First-principles data

β-Si3N4(0001) (6.0 NH2/nm², 6.0 NH/nm²), Si atom (in F2Si; bonded to 2 F, and to N and Si of the surface) of reacted SiF2 (turned into F2H2NSi (with NH2 from the slab, on Si)), coverage 0.67 per nm² / r²SCAN+rVV10 (remark: other products may be lower) / shortest bond length Si-F 1.61 Å / longest bond length Si-F 1.62 Å / bond length Si-N (to the surface) 1.70 Å / bond length Si-Si (to the surface) 2.33 Å / height above the adsorbate-free surface's top heavy atom 0.6 Å